LC-ωPBE-D3(BJ)/SMD//B3LYP-D4 predicts that In-O bond breaking by H2O2(aq), without O-O scission, in In2O3 modeled as an InCl2(H2O)-OIn(OH)2(H2O) cluster (3 further explicit waters, etchant at 1 mol/L, a path on which the metal first binds the new group) (remark: this method missed its lab check; the change with temperature is unreliable; the metal has fewer neighbors than in many solids, so may react far more easily than its film; the metal may hold too few waters; ωB97M-V's barriers on metals are below measured ones; forms with a further bridge, which can be much lower, were left out) has a log₁₀(k_TST/s⁻¹) per bond (80 °C, [etchant] = 1 M) of 7.4.
LC-ωPBE-D3(BJ)/SMD//B3LYP-D4 predicts that the NH3-assisted Si-O hydrolysis step in aqueous etching of SiO2 (modeled by the Si(OSiH3)3-OSiH3 cluster) (3 further explicit waters, etchant at 1 mol/L, associative path) (remark: this method missed its lab check; the change with temperature is unreliable) has a log₁₀(k_TST/s⁻¹) per bond (80 °C, [etchant] = 1 M) of 1.0.
ωB97M-V/SMD//B3LYP-D4 gives hydrolytic cleavage of the silicon–oxygen bond of the SiO2 model compound Si(OSiH3)2F-OSiH3 by H3O⁺ in aqueous acid (3 further explicit waters, etchant at 1 mol/L, associative path) (remark: this method missed its lab check; the change with temperature is unreliable; probably too high, as the hydronium must stay beside the bond) a log₁₀(k_TST/s⁻¹) per bond (80 °C, [etchant] = 1 M) of -2.5 and a log₁₀(k_TST/s⁻¹) per bond (160 °C, [etchant] = 1 M) of -1.7.
PBE0-D3(BJ)/SMD//B3LYP-D4 predicts that the aqueous cleavage of the Si-N bond of Si(NHSiH3)2(OH)-NHSiH3 (a cluster model of silicon nitride) by water (helped by acetic acid) (3 further explicit waters, etchant at 1 mol/L, associative path) (remark: this method missed its lab check; the change with temperature is unreliable; ωB97M-V's Si-N barriers are far below those from measured etch rates) has a log₁₀(k_TST/s⁻¹) per bond (80 °C, [etchant] = 1 M) of 1.9.
PBE0-D3(BJ)/SMD//B3LYP-D4 predicts that the aqueous cleavage of the Zn-O bond of Zn(OH)(H2O)2-OZn(OH)(H2O)2 (a cluster model of an oxide of In, Ga, Zn or Sn, such as IGZO or ITO) by NH2OH (by its O) (3 further explicit waters, etchant at 1 mol/L, a path on which the metal first binds the new group) (remark: this method missed its lab check; the change with temperature is unreliable; the metal has fewer neighbors than in many solids, so may react far more easily than its film; the metal may hold too few waters; ωB97M-V's barriers on metals are below measured ones; forms with a further bridge, which can be much lower, were left out) has a log₁₀(k_TST/s⁻¹) per bond (80 °C, [etchant] = 1 M) of 8.0.
PBE0-D3(BJ)/SMD//B3LYP-D4 gives the aqueous cleavage of the Si-H bond of Si(OH)3-H by acid hydrolysis with H3O⁺ (3 further explicit waters, etchant at 1 mol/L, associative path) (remark: this method missed its lab check; the change with temperature is unreliable; probably too high, as the hydronium must stay beside the bond) a log₁₀(k_TST/s⁻¹) per bond (80 °C, [etchant] = 1 M) of -5.5 and a log₁₀(k_TST/s⁻¹) per bond (160 °C, [etchant] = 1 M) of -3.9.
ωB97M-V/SMD//B3LYP-D4 predicts that the aqueous cleavage of the Si-Br bond of Si(SiH3)3-Br (a cluster model of silicon after a halogen's etch) by water (helped by H3PO4) (3 further explicit waters, etchant at 1 mol/L, associative path) (remark: this method missed its lab check; the change with temperature is unreliable; another of the molecules may react from a side branch more easily; rough, as its top isn't a saddle) has a log₁₀(k_TST/s⁻¹) per bond (80 °C, [etchant] = 1 M) of 6.3.
r2SCAN-D4/SMD//B3LYP-D4 gives hydrolytic cleavage of the silicon–oxygen bond of the SiO2 model compound SiF3-OSi(OH)3 by H3O⁺ in aqueous acid (1 further explicit water, etchant at 1 mol/L, associative path) (remark: this method missed its lab check; the change with temperature is unreliable; a lower path may exist; with so few waters the barrier may be far off) a log₁₀(k_TST/s⁻¹) per bond (80 °C, [etchant] = 1 M) of -3.6 and a log₁₀(k_TST/s⁻¹) per bond (160 °C, [etchant] = 1 M) of -2.2.